Computed values

- tetragonal magnesium zirconium titanium nitride (MgZr2TiN) (P4/mmm): r2SCAN interband part of Im ε(ω) at a photon energy of 0.5 eV 39, interband part of Im ε(ω) at a photon energy of 0.75 eV 45, interband part of Im ε(ω) at a photon energy of 1 eV 30, interband part of Im ε(ω) at a photon energy of 1.25 eV 25, interband part of Im ε(ω) at a photon energy of 1.5 eV 22, interband part of Im ε(ω) at a photon energy of 2 eV 18